Simulation summary

h-BN in No. 194, Mg_B-Va_N complex, at the measured lattice, charge +1, spin 1/2, about Cs symmetry, nucleus: N with 3 B at 1.44 Å, 2.44 Å from the atom with the most spin, mean of 2 alike / r²SCAN on HSE06 geometries / quadrupole coupling eQVzz/h of ¹⁴N 0.25 MHz / net spin on the atom (in its Voronoi cell) 0.030 electrons